BiSbSe2Te, nanosheet; r²SCAN+rVV10; valence band maximum below the vacuum level: 5.82 eV
SnSe, nanosheet; PBE; valence band maximum below the vacuum level: 4.32 eV
WRe2S3Se3, nanosheet, ε_biax = +2% in plane; HSE06@PBE (remark: doubtful); valence band maximum below the vacuum level: 4.95 eV
BSb, nanosheet, ε_biax = +2% in plane; LDA; valence band maximum below the vacuum level: 4.80 eV
WTe2, nanosheet; PBE; valence band maximum below the vacuum level: 4.65 eV
HfZrS4, nanosheet; LAK; valence band maximum below the vacuum level: 6.82 eV
Bi2SeTe2, nanosheet; r2SCAN (remark: doubtful); valence band maximum below the vacuum level: 6.07 eV
Hf4P2Se3SCl2, nanosheet; r2SCAN (remark: doubtful); valence band maximum below the vacuum level: 5.49 eV
HfSeTe, nanosheet; r2SCAN; valence band maximum below the vacuum level: 4.99 eV
CPH6F, nanosheet; PW91 (remark: doubtful); valence band maximum below the vacuum level: 6.01 eV
Ge2SSe, nanosheet, ε_biax = +1% in plane; rev-vdW-DF2; valence band maximum below the vacuum level: 4.90 eV
GaGe2SbS5, nanosheet, fixed ScGe2SbS5 cell; r2SCAN (remark: doubtful); valence band maximum below the vacuum level: 5.79 eV
PbPS3, sheet; SCAN; valence band maximum below the vacuum level: 6.38 eV
Mo3S4Se2, sheet; HSE06 (remark: doubtful); valence band maximum below the vacuum level: 6.39 eV
Sn2Se3S, sheet; LDA; valence band maximum below the vacuum level: 6.22 eV
TaInPBr, nanosheet, fixed TaInPI cell; LDA (remark: doubtful); valence band maximum below the vacuum level: 3.92 eV
H2FeO2, nanosheet, ε_biax = +0.5% in plane; HSE06; valence band maximum below the vacuum level: 2.54 eV
ScInSb2Te6, nanosheet; PBEsol (remark: doubtful); valence band maximum below the vacuum level: 4.84 eV
Sn2GeMgO4, sheet, +1.6% uniaxial strain along a shortest lattice vector; r²SCAN+rVV10 (remark: doubtful); valence band maximum below the vacuum level: 4.82 eV
Mo2SeTe3, nanosheet, uniaxially strained in-plane by +0.5%, normal to a shortest lattice vector; RPBE (remark: doubtful); valence band maximum below the vacuum level: 4.73 eV
HfW2S3Se3, nanosheet; PBE; valence band maximum below the vacuum level: 5.62 eV
Pt3S3Te2Se, nanosheet, ε_biax = +2% in plane; PBE (remark: doubtful); valence band maximum below the vacuum level: 4.99 eV
In2SbAsSe3Te3, nanosheet; PBEsol; valence band maximum below the vacuum level: 5.42 eV
GeTe, nanosheet; rev-vdW-DF2; valence band maximum below the vacuum level: 4.47 eV